DFT results

formula  symmetry  method  result
TaFeRuGe  F-43m  r2SCAN meta-GGA  electrons per atom (filled shells, Ge 4s) 1.3; band centre from the Fermi level (filled shells, Ge 4s) -10.35 eV; electrons per atom (filled shells, Ge 4p) 3.0; band centre from the Fermi level (filled shells, Ge 4p) -4.76 eV
Mg3Rh5P2  No. 127  r2SCAN meta-GGA  interband ε2 (3 eV) 8.7; interband ε2 (5 eV) 7.9
K2UTiN4  No. 10  r2SCAN meta-GGA  hole mass (at 3° from a) 0.75 m_e; hole mass (along b) 0.86 m_e; hole mass (at 3° from the normal to the ab plane) 3.4 m_e
BaSbS2F  No. 2  r²SCAN+rVV10  mean Bader charge (Ba) 1.62 e; mean Bader charge (Sb) 1.22 e; mean Bader charge (S) -0.99 e; mean Bader charge (F) -0.85 e
Rb3CePu3S8  R-3m  r²SCAN+rVV10  electrons per atom (filled shells, Pu 5f) 5.2; band centre from the Fermi level (filled shells, Pu 5f) -1.13 eV; electrons per atom (filled shells, S 3p) 4.7; band centre from the Fermi level (filled shells, S 3p) -2.77 eV
Mg2PtGa  No. 194  r2SCAN meta-GGA  states at the Fermi level 0.26 per eV per atom
CaPdAl5  No. 123  r2SCAN meta-GGA  shear modulus 60.2 GPa; Young's modulus 145 GPa; Poisson ratio 0.21; density 3.64 g/cm³; hydrostatic bulk modulus 82.9 GPa; universal anisotropy index 0.19
Bi10O12(SeO4)3  No. 5  r2SCAN meta-GGA  density 7.86 g/cm³